Computed values

| crystal | case | theory | remark | ΔH(298 K) relative to separated reactants [kJ/mol] |
|---|---|---|---|---|
| Ir(C₂H₅)(CO)₃···Zn(C₂H₅)Cl product complex formed by gas-phase ligand exchange between IrCl(CO)₃ and Zn(C₂H₅)₂ | multiplicity: singlet | PBE0-D3(BJ)//ωB97X-D3(BJ) | not checked against measurements | -102.1 |
| the product complex of the gas-phase abstraction IrF6 + H → IrF5 + HF | triplet | PBE0-D3(BJ)//ωB97X-D3(BJ) | not checked against measurements; strong spin-orbit coupling is left out | -310.8 |
| ligand-exchange intermediate for Al(C₂H₅)₃(g) + AlH₃(g) → AlH(C₂H₅)₂(g) + AlH₂(C₂H₅)(g) | spin singlet, original and newly formed bonds coexisting | r2SCAN-D4//ωB97X-D3(BJ) | not checked against measurements | -131.7 |
| gas-phase adduct of MoO₂Br₂ with N₂H₄ preceding protonolysis to MoO₂(NH₂NH)Br and HBr | multiplicity: singlet | PBE0-D3(BJ)//ωB97X-D3(BJ) | not checked against measurements | -81.5 |
| exit-channel complex of the gas-phase ReCl₅ + SiH₃ → ReCl₄ + SiH₃Cl abstraction | total spin 3/2 | r2SCAN-D4//ωB97X-D3(BJ) | not checked against measurements; strong spin-orbit coupling is left out | -202.9 |
| product complex of the gas-phase silylation Cu(acac)2 + SiH4 → Cu(SiH3)(acac) + Hacac | doublet; Hacac: acetylacetone (enol), acac: acetylacetonate | r2SCAN-D4//ωB97X-D3(BJ) | not checked against measurements | 65.1 |
| the reactant complex of the gas-phase protolysis ScBr3 + HCOOH → Sc(HCOO)Br2 + HBr | singlet | PBE0-D3(BJ)//ωB97X-D3(BJ) | not checked against measurements | -152.5 |
| the product complex of the gas-phase ligand exchange WOF4 + Si2H6 → WH(O)F3 + SiH3SiH2F | singlet | PW6B95-D3(BJ)//ωB97X-D3(BJ) | not checked against measurements | -21.6 |
| ligand-exchange intermediate for HfCl₄(g) + AlH(CH₃)₂(g) → HfHCl₃(g) + Al(CH₃)₂Cl(g) | spin singlet, original and newly formed bonds coexisting | PW6B95-D3(BJ)//ωB97X-D3(BJ) | not checked against measurements | -103.4 |
| initial complex formed between WCl₅ and SiH₂ in the gas phase en route to the insertion product W(SiH₂Cl)Cl₄ | spin doublet | PBE0-D3(BJ)//ωB97X-D3(BJ) | not checked against measurements; strong spin-orbit coupling is left out | -133.5 |
| MoH(O)₂F···SiH₃SiH₂F product complex formed by gas-phase ligand exchange between MoO₂F₂ and Si₂H₆ | multiplicity: singlet | PW6B95-D3(BJ)//ωB97X-D3(BJ) | not checked against measurements | -20.1 |
| an intermediate of the gas-phase ligand exchange WF6 + Al(CH3)2Cl → WClF5 + Al(CH3)2F | singlet, with both the old and the new bonds | ωB97M-V//ωB97X-D3(BJ) | not checked against measurements | -21.5 |
| gas-phase encounter complex of HfCl₄ and SiF(OSiH₃)₃ leading to HfCl₃F and SiCl(OSiH₃)₃ | singlet; second reactant: a molecular model of a fluoride; surface modeled: silica | ωB97M-V//ωB97X-D3(BJ) | not checked against measurements | -50.0 |
| product complex of the gas-phase protolysis RhCp(CO)2 + HCl → RhCl(CO)2 + CpH | multiplicity: singlet | ωB97M-V//ωB97X-D3(BJ) | not checked against measurements | -19.8 |
| initial complex formed between AlF₃ and SiF₂ in the gas phase en route to the insertion product Al(SiF₃)F₂ | multiplicity: singlet | PBE0-D3(BJ)//ωB97X-D3(BJ) | not checked against measurements | -50.6 |
| reactant complex of the gas-phase reaction MoH2Cp2 + SiH3OSiOSiH3 → MoH(SiH(OSiH3)2)Cp2 | singlet; second reactant: a molecular model of a twofold Si, which is a silylene; surface modeled: silica | PBE0-D3(BJ)//ωB97X-D3(BJ) | not checked against measurements | -50.7 |
| reactant complex of the gas-phase reaction HfCpCl3 + Si(OCH3)(OSiH3)3 → Hf(OSi(OSiH3)3)Cl3 + cyclo[CH(CH3)CHCHCHCH] | singlet; second reactant: a molecular model of a methoxy group; surface modeled: silica | ωB97M-V//ωB97X-D3(BJ) | not checked against measurements | -75.3 |
| the reactant complex of the gas-phase oxidative addition Co(CO)2(NO) + HCl → CoHCl(CO)2(NO) | singlet | PW6B95-D3(BJ)//ωB97X-D3(BJ) | not checked against measurements; spin-contaminated | 7.3 |
| gas-phase RhCl(CO)₂ + SiF₂ → Rh(SiClF₂)(CO)₂ insertion intermediate | spin singlet, original and newly formed bonds coexisting | ωB97M-V//ωB97X-D3(BJ) | not checked against measurements | -207.0 |
| reactant complex of the gas-phase protolysis MoH2Cp2 + HCOOH → MoH(HCOO)Cp2 + H2 | multiplicity: singlet | PBE0-D3(BJ)//ωB97X-D3(BJ) | not checked against measurements | -40.9 |
| reactant-side complex (gas-phase oxidative addition, NiCl₂ + NH₃ → NiH(NH₂)Cl₂) | triplet multiplicity | PBE0-D3(BJ)//ωB97X-D3(BJ) | not checked against measurements | -123.2 |
| reactant complex of the gas-phase reaction Hf(CH3O)3Cp + B(OH)(OSiH3)2 → Hf(OB(OSiH3)2)(CH3O)3 + CpH | singlet; second reactant: a molecular model of boron's hydroxyl; surface modeled: silica | r2SCAN-D4//ωB97X-D3(BJ) | not checked against measurements | -75.7 |
| ligand-exchange intermediate for Ta(CH₃O)₅(g) + BH₃(g) → TaH(CH₃O)₄(g) + BH₂OCH₃(g) | spin singlet, original and newly formed bonds coexisting | PBE0-D3(BJ)//ωB97X-D3(BJ) | not checked against measurements | -147.0 |
| reactant-complex minimum along the gas-phase reaction coordinate for Mo(CO)₅ + C₆H₅OH → MoH(OC₆H₅)(CO)₅ | singlet; second reactant: a molecular model of a phenolic hydroxyl; surface modeled: an oxidised carbon mask, or a resist | r2SCAN-D4//ωB97X-D3(BJ) | not checked against measurements | -83.9 |